With HSE06, we obtain for S_O in indium gallium zinc oxide (InGaZnO4) (space group P2/m) (Ga and Zn ordered in rows, charge +1, spin 1/2, on the O site with 2 Ga and 2 Zn at a mean 2.03 Å, about Cs symmetry, nucleus: Ga with 3 O at 1.82 to 1.89 Å and 1 S at 2.25 Å, 2.25 Å from the atom with the most spin, mean of 2 alike) (remark: this charge is never the stable one; the isotropic part lacks core polarization) a ⁶⁹Ga isotropic hyperfine coupling of -36.2 MHz and an anisotropic part (A∥ − a_iso)/2 of the ⁶⁹Ga hyperfine interaction of -1.14 MHz.